Computed values

| Formula | System | Functional | Remark | Result |
|---|---|---|---|---|
| a-InGaZnO4 at a low density of 4.75 g/cm³ | O atom (neighbours Ga at 1.77 Å (which has 4 O), Zn at 2.03 Å (4 O), In at 2.14 Å (5 O)), defect-free, quenched sample 3 | r2SCAN ΔSCF | not checked against measurements; a learned potential made the glass | O 1s core-level binding energy shift relative to the O average in the defect-free film -0.08 eV |
| α-cristobalite SiO2(101) surface with 2.4 OSi(CH3)3 and 2.4 OH groups per nm² | O atom (in C3H6O2; bonded to H and C) of reacted EtCOOH (turned into C4H9O2 (with CH3 from the slab, on Si)), coverage 0.61 per nm² | PBEsol ΔSCF on r2SCAN+rVV10 geometries | not checked against measurements; one of several forms of this termination; other products may be lower | core-level O 1s binding-energy shift (relative to O bonded to H and C in gaseous EtCOOH) -2.39 eV |